Computed values

r2SCAN+rVV10 run on silicon-rich hydrogenated amorphous silicon nitride (SiN:H) with 13% H (modelled as Si52N56H16), reaction Si-N + HBr → Si-Br + H-N of one molecule with one Si-N bond, at one 1.74 Å bond picked for a low transition state and for a low product, with the attacked Si bonded to 2 N and 2 Si, and the leaving N to 1 H and 2 Si at angles of 113° and 138° to the bond, with the molecule beside it, before it reacts (remark: the glass is a bond-switching model) finished: Bader effective charge of the Si being attacked = 1.60 e, Bader charge q(N) of the leaving atom = -1.96 e, atoms-in-molecules (AIM) net charge of the molecule's bromine = -0.31 e, q_Bader(transferred H) = 0.21 e
r2SCAN+rVV10 run on amorphous La2Si2O7, reaction Si-O + CH3OH → Si-OCH3 + H-O of one molecule with one Si-O bond, at one 1.62 Å bond picked for a low transition state, with the attacked Si bonded to 4 O, and the leaving O to 1 Si and 2 La at angles of 85° and 125° to the bond, in the product (remark: a learned potential made the glass; other bonds change too) finished: Bader effective charge of the Si being attacked = 3.21 e, Bader charge q(O) of the leaving atom = -1.29 e, atoms-in-molecules (AIM) net charge of the molecule's oxygen = -1.38 e, q_Bader(transferred H) = 0.58 e
r2SCAN+rVV10 run on Si40O40N18C10H14 model of amorphous SiOCN with 11 at.% hydrogen, reaction Si-N + HBr → Si-Br + H-N of one molecule with one Si-N bond, at one 1.75 Å bond picked for a low transition state and for a low product, with the attacked Si bonded to 2 O and 2 N, and the leaving N to 3 Si at angles of 125° and 126° to the bond, with the molecule beside it, before it reacts (remark: the glass is a bond-switching model) finished: Bader effective charge of the Si being attacked = 3.18 e, Bader charge q(N) of the leaving atom = -2.29 e, atoms-in-molecules (AIM) net charge of the molecule's bromine = -0.40 e, q_Bader(transferred H) = 0.31 e
r2SCAN+rVV10 run on densified amorphous SiO2, reaction Si-O + HCl → Si-Cl + H-O of one molecule with one Si-O bond, at one 1.62 Å bond picked as typical, with the attacked Si bonded to 4 O, and the leaving O to 2 Si at an angle of 139° to the bond, with the molecule beside it, before it reacts (remark: the glass is a bond-switching model) finished: Bader effective charge of the Si being attacked = 3.27 e, Bader charge q(O) of the leaving atom = -1.64 e, atoms-in-molecules (AIM) net charge of the molecule's chlorine = -0.35 e, q_Bader(transferred H) = 0.36 e
r2SCAN+rVV10 run on organosilicate glass (SiCOH) with one methyl group to each Si (modelled as Si22C22O33H66), reaction Si-CH3 + HBr → Si-Br + CH4 of one molecule with one Si-CH3 bond, at one 1.85 Å bond picked for a low transition state, with the attacked Si bonded to 2 O and 2 C, and the leaving C to 3 H and 1 Si at angles of 111°, 111° and 113° to the bond, with the molecule beside it, before it reacts (remark: the glass is a bond-switching model) finished: Bader effective charge of the Si being attacked = 3.04 e, Bader charge q(C) of the leaving atom = -0.75 e, atoms-in-molecules (AIM) net charge of the molecule's bromine = -0.16 e, q_Bader(transferred H) = 0.18 e
r2SCAN+rVV10 run on non-crystalline Hf2Si2O5N2, reaction Si-N + HCl → Si-Cl + H-N of one molecule with one Si-N bond, at one 1.78 Å bond picked for a low product and as typical, with the attacked Si bonded to 3 O and 1 N, and the leaving N to 3 Si at angles of 116° and 120° to the bond, before the molecule comes (remark: a learned potential made the glass) finished: Bader effective charge of the Si being attacked = 3.21 e, Bader charge q(N) of the leaving atom = -2.30 e
r2SCAN+rVV10 run on non-crystalline SiOₓ of composition x = 1.75 (Si40O70 cell), reaction Si-O + HBr → Si-Br + H-O of one molecule with one Si-O bond, in the activated complex for reaction at Si in 4-fold O coordination, cleaving a typical 1.63 Å bond to O that links 2 Si at an angle of 137° (remark: the glass is a bond-switching model) finished: Bader effective charge of the Si being attacked = 3.17 e, Bader charge q(O) of the leaving atom = -1.55 e, atoms-in-molecules (AIM) net charge of the molecule's bromine = -0.65 e, q_Bader(transferred H) = 0.66 e
r2SCAN+rVV10 run on organosilicate glass (SiCOH) with CH2 as a quarter of its bridges (modelled as Si32C16O48H32), reaction Si-C + CH3OH → Si-OCH3 + H-C of one molecule with one Si-C bond, at one 1.86 Å bond picked for a low transition state, with the attacked Si bonded to 3 O and 1 C, and the leaving C to 2 H and 2 Si at angles of 108°, 111° and 114° to the bond, at the transition state (remark: the glass is a bond-switching model) finished: Bader effective charge of the Si being attacked = 3.18 e, Bader charge q(C) of the leaving atom = -1.28 e, atoms-in-molecules (AIM) net charge of the molecule's oxygen = -1.30 e, q_Bader(transferred H) = 0.47 e
r2SCAN+rVV10 run on fluorosilicate glass (SiOF) with 7% F (modelled as Si36F8O68), reaction Si-F + H2S → Si-SH + HF of one molecule with one Si-F bond, at one 1.58 Å bond picked as typical, with the attacked Si bonded to F at 1.58, O at 1.61, O at 1.61 and O at 1.61 Å, and the leaving F to 1 Si, in the product (remark: the glass is a bond-switching model) finished: Bader effective charge of the Si being attacked = 3.14 e, atoms-in-molecules (AIM) net charge of the molecule's sulfur = -0.66 e
r2SCAN+rVV10 run on hydrogenated amorphous SiCN with 21 atomic percent hydrogen (simulated as Si46N32C26H28), reaction Si-H + HBr → Si-Br + H2 of one molecule with one Si-H bond, at one 1.49 Å bond picked as typical, with the attacked Si bonded to 1 H, 1 N and 2 C, and the leaving H to 1 Si, at the transition state (remark: the glass is a bond-switching model) finished: Bader effective charge of the Si being attacked = 2.78 e, Bader charge q(H) of the leaving atom = -0.44 e, atoms-in-molecules (AIM) net charge of the molecule's bromine = -0.50 e, q_Bader(transferred H) = 0.20 e
r2SCAN+rVV10 run on non-crystalline HfSiO4, reaction Si-O + CH3OH → Si-OCH3 + H-O of one molecule with one Si-O bond, at one 1.59 Å bond picked for a low product, with the attacked Si bonded to 4 O, and the leaving O to 1 Si and 1 Hf at an angle of 103° to the bond, at the transition state (remark: a learned potential made the glass; leaves out any barrier to the bond's final parting) finished: Bader effective charge of the Si being attacked = 3.24 e, Bader charge q(O) of the leaving atom = -1.41 e, atoms-in-molecules (AIM) net charge of the molecule's oxygen = -1.31 e, q_Bader(transferred H) = 0.64 e
r2SCAN+rVV10 run on non-crystalline Zn2SiO4, reaction Si-O + NH3 → Si-NH2 + H-O of one molecule with one Si-O bond, at a typical 1.61 Å Si–O bond (attacked Si with CN = 4 to O, leaving O bound to 1 Si + 2 Zn, angles 108° and 143° to the bond), initial state with the molecule next to it (remark: a learned potential made the glass; other bonds change too) finished: Bader effective charge of the Si being attacked = 3.21 e, Bader charge q(O) of the leaving atom = -1.47 e, atoms-in-molecules (AIM) net charge of the molecule's nitrogen = -1.29 e, q_Bader(transferred H) = 0.45 e
r2SCAN+rVV10 run on hydrogenated amorphous silicon carbide (SiC:H) with 42% H (modelled as Si40C44H60), reaction Si-Si + CH3OH → Si-OCH3 + H-Si of one molecule with one Si-Si bond, at one 2.47 Å bond picked as typical, with the attacked Si bonded to 3 C and 1 Si, and the leaving Si to 3 C and 1 Si at angles of 94°, 119° and 126° to the bond, before the molecule comes (remark: the glass is a bond-switching model) finished: Bader effective charge of the Si being attacked = 1.96 e, Bader charge q(Si) of the leaving atom = 2.02 e
r2SCAN+rVV10 run on porous organosilicate glass (SiCOH) with two methyl groups to three Si (modelled as Si27C18O45H54), reaction Si-CH3 + HBr → Si-Br + CH4 of one molecule with one Si-CH3 bond, at one 1.84 Å bond picked for a low transition state, with the attacked Si bonded to 3 O and 1 C, and the leaving C to 3 H and 1 Si at angles of 111°, 111° and 111° to the bond, in the product (remark: the glass is a bond-switching model) finished: Bader effective charge of the Si being attacked = 3.15 e, atoms-in-molecules (AIM) net charge of the molecule's bromine = -0.72 e
r2SCAN+rVV10 run on non-crystalline SiOₓ of composition x = 1.5 (Si44O66 cell), reaction Si-O + NH3 → Si-NH2 + H-O of one molecule with one Si-O bond, in the product, at one 1.63 Å Si–O bond picked for a low product, with the attacked Si bonded to 4 O, and the leaving O to 2 Si at 153° to the bond (remark: the glass is a bond-switching model) finished: Bader effective charge of the Si being attacked = 3.24 e, Bader charge q(O) of the leaving atom = -1.48 e, atoms-in-molecules (AIM) net charge of the molecule's nitrogen = -1.62 e, q_Bader(transferred H) = 0.66 e
r2SCAN+rVV10 run on amorphous silicon oxycarbide with 9% C and no H (modelled as Si42C10O64), reaction Si-C + CH3OH → Si-OCH3 + H-C of one molecule with one Si-C bond, at one 1.97 Å bond picked for a low product, with the attacked Si bonded to 3 O and 1 C, and the leaving C to 4 Si at angles of 100°, 110° and 111° to the bond, in the product (remark: the glass is a bond-switching model) finished: Bader effective charge of the Si being attacked = 3.25 e, Bader charge q(C) of the leaving atom = -2.16 e, atoms-in-molecules (AIM) net charge of the molecule's oxygen = -1.39 e, q_Bader(transferred H) = 0.06 e